DFT results

Calculations on the reaction HfCpCl3 → Hf(C5H5)Cl2* + Cl* (HfCpCl3 = trichloro(cyclopentadienyl)hafnium) at a full inhibitor layer of aniline (bound by aniline → C6H6N* + ½ H2; 2.7 per nm²) on bare W(110) (1.48 nm² cell) with rev-vdW-DF2//r²SCAN+rVV10 (remark: not checked against measurements) yield a reaction energy (from the separated reactants to the adsorbed products) of -0.68 eV.
Calculations on the reaction TiBr4 → TiBr3* + Br* at a full inhibitor layer of (dimethylamino)trimethylsilane (bound by SiMe3(NMe2) → SiC5H14N* + ½ H2; 1.9 per nm²) on clean Ru(0001) (surface cell area 1.57 nm²) with r²SCAN+rVV10 (remark: the inhibitors move aside, over an unknown barrier) yield a reacting Ti-Br distance at the transition state of 3.02 Å, a reacting Ti-Ru distance at the transition state of 3.30 Å and a reacting Br-Ru distance at the transition state of 2.70 Å.
With transition-state theory on optB88-vdW//r²SCAN+rVV10, we obtain for the reaction O-H* + Si(nPr)Cl3 → O-Si(nPr)Cl2* + HCl (Si(nPr)Cl3 = trichloro(propyl)silane) on non-crystalline HfO2 with 6.7 surface OH groups per square nanometer (1.19 nm² supercell, gas pressure 10 Pa) (remark: not checked against measurements; one patch of a glass that a learned potential made; other bonds change too) a Arrhenius activation energy of desorption of the gaseous product (250 °C) of 0.24 eV and a log10 of the rate constant of desorption of the gaseous product in s⁻¹ (250 °C) of 12.6.
Calculations on HfCl4 adsorbed on a full inhibitor layer of trimethoxy(propyl)silane (bound by Si(nPr)(OMe)3 → SiC6H15O3* + ½ H2; 1.4 per nm²), less one molecule per cell, on clean Co(0001) (surface cell area 1.47 nm²) with rev-vdW-DF2//r²SCAN+rVV10 (remark: not checked against measurements; the inhibitors move aside, over an unknown barrier) yield a molecular adsorption energy (negative if bound) of -2.11 eV.
With transition-state theory on rev-vdW-DF2//r²SCAN+rVV10, we obtain for the reaction Ru(PhEt)(Et-chd) → Ru(Et-chd)* + PhEt* (Ru(PhEt)(Et-chd) = (1-ethyl-1,4-cyclohexadiene)(ethylbenzene)ruthenium) at a full inhibitor layer of aniline (bound by aniline → C6H6N* + ½ H2; 5.4 per nm²) on clean Cu(111) (1.48 nm² supercell, gas pressure 10 Pa) (remark: not checked against measurements; a by-product's leaving isn't counted; a higher saddle may lie on the way; a surface atom is drawn up, over an unknown barrier; from a constrained structure, not a true saddle; the product can fall back, so it assumes a further step that takes 1 s; with estimated vibrations) a log10 of the net rate per site in s⁻¹, ignoring competing reactions (150 °C) of -33.1, a log10 of the net rate per site in s⁻¹, ignoring competing reactions (250 °C) of -29.1 and a log10 of the net rate per site in s⁻¹, ignoring competing reactions (350 °C) of -26.4.
Calculations on HfCl4 adsorbed on OCH3-terminated α-cristobalite SiO2(101) (4.9 OCH3/nm²) (surface cell area 1.63 nm²) with transition-state theory on rev-vdW-DF2//r²SCAN+rVV10 (remark: not checked against measurements) yield a Arrhenius activation energy of molecular desorption (250 °C) of 0.63 eV, a log10 of the rate constant of molecular desorption in s⁻¹ (150 °C) of 9.5, a log10 of the rate constant of molecular desorption in s⁻¹ (250 °C) of 11.0, a log10 of the rate constant of molecular desorption in s⁻¹ (350 °C) of 11.9 and a log10 of the rate constant of molecular desorption in s⁻¹ (450 °C) of 12.6.
With transition-state theory on rev-vdW-DF2//r²SCAN+rVV10, we obtain for the reaction Mo(CO)6 → Mo(CO)5* + CO* at a full inhibitor layer of ethanol (bound by EtOH → C2H5O* + ½ H2; 6.7 per nm²), less one molecule per cell, on bare TiN(100) surface (1.78 nm² supercell, gas pressure 10 Pa) (remark: not checked against measurements; a product has no bond to the surface, and might desorb; the product can fall back, so it assumes a further step that takes 1 s; with estimated vibrations) a log10 of the net rate per site in s⁻¹, ignoring competing reactions (150 °C) of -24.2, a log10 of the net rate per site in s⁻¹, ignoring competing reactions (250 °C) of -22.6 and a log10 of the net rate per site in s⁻¹, ignoring competing reactions (350 °C) of -21.5.
With r²SCAN+rVV10, we obtain for the reaction Si-H* + MoOCl4 → Si-Cl* + MoHOCl3 on hydrogen-terminated silicon (110) surface with one H atom on each topmost Si (surface cell area 1.25 nm²) a Si-Cl distance at the transition state (a bond that the reaction forms) of 2.76 Å, a Mo-H distance at the transition state (a bond that the reaction forms) of 1.90 Å, a Si-H distance at the transition state (a bond that the reaction breaks) of 1.63 Å and a lower bound on the transition state's imaginary frequency of 129 cm-1.
Calculations on the reaction Si-H* + RuCp2 → Si-Ru(C5H5)* + CpH (with further changes of bonds; RuCp2 = bis(cyclopentadienyl)ruthenium) on H-covered Si0.5Ge0.5(100)-(2×1) in which both atoms of every dimer carry one H each (1.22 nm² supercell, gas pressure 10 Pa) with transition-state theory on rev-vdW-DF2//r²SCAN+rVV10 (remark: this method missed its lab check on sticking probabilities; one random arrangement of the alloy) yield a Arrhenius activation energy of the reaction from the adsorbed state (250 °C) of 1.64 eV, a log10 of the rate constant of the reaction from the adsorbed state in s⁻¹ (250 °C) of -3.0, a log10 of the reverse rate constant in s⁻¹ (250 °C) of 12.4 and a log10 of the reaction probability per collision (250 °C) of -15.2.
Calculations on the reaction [C2H5S2]* + Ru(tmm)(CO)3 → [C2H5S2]Ru(tmm)(CO)2* + CO (Ru(tmm)(CO)3 = tricarbonyl(trimethylenemethane)ruthenium) at a full inhibitor layer of 1,2-ethanedithiol (bound by ethanedithiol + NH2* → C2H5S2* + NH3; 3.4 per nm²), less one molecule per cell, on a-Si3N4 slab terminated by NH2 (4.3 nm⁻²) and NH (4.3 nm⁻²) (surface cell area 1.16 nm²) with HSE06-D3(BJ)//r²SCAN+rVV10 (remark: not checked against measurements; its edge-sharing tetrahedra may be unusually reactive; one patch of a glass that a learned potential made; the reference layer relaxed to a lower form; the slab has a lower form) yield a reaction energy (from the separated reactants to the adsorbed products) of 0.20 eV and a reaction energy (from the separated reactants to the separated products) of 0.36 eV.
Calculations on the reaction Ge-H* + MoOCl4 → Ge-Cl* + MoHOCl3 on Ge(100)-(2×1), with one H on each dimer atom (1.28 nm² cell, gas at 10 Pa) with transition-state theory on HSE06-D3(BJ)//r²SCAN+rVV10 (remark: not checked against measurements) yield a log10 of the rate constant of desorption of the gaseous product in s⁻¹ (250 °C) of 13.0.
With r²SCAN+rVV10, we obtain for the reaction Ru(CO)3(dmbd·H)* + H2 → RuH(CO)3(dmbd·H)* + H* (with that H on an atom that held the fragment) on amorphous WO3 with 4.1 OH per nm² (a model of tungsten's native oxide), carrying the product of O-H* + Ru(dmbd)(CO)3 → O-Ru(CO)3(dmbd·H)* (surface cell area 1.46 nm²) (remark: a product has no bond to the surface, and might desorb; one patch of a glass that a learned potential made; other bonds change too) a length of the new H-O bond in the product of 1.00 Å and a length of the new Ru-H bond in the product of 1.66 Å.